First-principles data

With PBE, we obtain for monoclinic In2AlN2As (Pm) a density of states N(E) averaged over approximately EF ± 0.4 eV of 0.114 states/eV per atom.
Calculations on Al substituting for Ru in RuIrO4 (P-421m) (1 in 4) with r2SCAN yield a density of states N(E) averaged over approximately EF ± 0.4 eV of 0.447 states/eV per atom.
Calculations on a substitutional O impurity at the N site (site 1 of 2) in trigonal B3N2P (P3m1) (12.5% O doping) with LDA yield a density of states N(E) averaged over approximately EF ± 0.4 eV of 0.062 states/eV per atom.
Calculations on a neutral W-site vacancy in hexagonal NbWSe4 (P-6m2) (24 atoms/cell) with GFN1-xTB (tight binding) yield a density of states N(E) averaged over approximately EF ± 0.4 eV of 0.898 states/eV per atom.
With r2SCAN, we obtain for C substituting for N (next to 3 Cr and 3 W) in W2MoCrN4 (Cm) (1 in 12) a density of states N(E) averaged over approximately EF ± 0.4 eV of 0.451 states/eV per atom, a spin polarisation near the Fermi level of 24.24 % and a largest atomic spin magnetic moment of 1.967 Bohr magnetons.
With LDA, we obtain for a (10-10)-oriented hexagonal WN surface (P63mc) (9.9-Å-thick slab) a density of states N(E) averaged over approximately EF ± 0.4 eV of 0.596 states/eV per atom.
With PBEsol, we obtain for monoclinic Ta6NbRu5Cu2 (Pm) a density of states N(E) averaged over approximately EF ± 0.4 eV of 0.642 states/eV per atom.
With PBEsol, we obtain for FeCoNi2B2 (Fmm2) a density of states N(E) averaged over approximately EF ± 0.4 eV of 0.929 states/eV per atom, a spin polarisation near the Fermi level of -30.39 %, a largest atomic spin magnetic moment of 1.743 Bohr magnetons and a ΔE_mix vs. Fmmm FeNiB and Fmmm CoNiB of 9.053 meV atom⁻¹.
Calculations on orthorhombic WTiSiGe (Pmm2) with PBEsol yield a density of states N(E) averaged over approximately EF ± 0.4 eV of 0.463 states/eV per atom.
With PBEsol, we obtain for a neutral Nb-site vacancy in 211 MAX phase Nb2CAl (32 atoms/cell) a density of states N(E) averaged over approximately EF ± 0.4 eV of 0.393 states/eV per atom.
With PBEsol, we obtain for trigonal ordered Sn0.5Ge0.5 (P3m1) a density of states N(E) averaged over approximately EF ± 0.4 eV of 0.153 states/eV per atom.
With PBEsol, we obtain for a substitutional Zn impurity at the Sn site in hexagonal LiCdSn (P63/mmc) (8.33% Zn doping) a density of states N(E) averaged over approximately EF ± 0.4 eV of 0.286 states/eV per atom.
Calculations on TaWN2 (Imm2) with LDA yield a density of states N(E) averaged over approximately EF ± 0.4 eV of 0.351 states/eV per atom.
Calculations on tetragonal ordered Zr0.5Ti0.5N (P4/mmm) with PBEsol yield a density of states N(E) averaged over approximately EF ± 0.4 eV of 0.408 states/eV per atom.
With PBEsol, we obtain for a substitutional Hg impurity at the In site in orthorhombic AgInOSe (I212121) (25% Hg doping) a density of states N(E) averaged over approximately EF ± 0.4 eV of 0.310 states/eV per atom.
Calculations on a substitutional Se impurity at the S site (next to 4 W and 2 Zr) in orthorhombic ZrWS2 (Pmm2) (25% Se doping) with PBE yield a density of states N(E) averaged over approximately EF ± 0.4 eV of 0.607 states/eV per atom.